Simulation summary

| formula | symmetry | case | functional | remark | surface energy per unit area [J/m²] |
|---|---|---|---|---|---|
| HfZrAuAg | P4mm | (110) surface, 9.8 Å film | r2SCAN+SOC | - | 1.63 |
| monoclinic SrCuMnTe3(010) surface | P21/m, No. 11 | film thickness 8.3 Å | MACE-MPA-0 (machine-learned potential) | - | 0.29 |
| orthorhombic Ag3SeF2(010) surface | Immm, No. 71 | film thickness 7.7 Å | HSE03+SOC | doubtful: it includes the strain energy of another functional's geometry | 0.21 |
| monoclinic Y3Cu4Zn2(010) surface | C2/m, No. 12 | film thickness 4.3 Å | vdW-DF3-opt2 | doubtful: it includes the strain energy of another functional's geometry | 1.40 |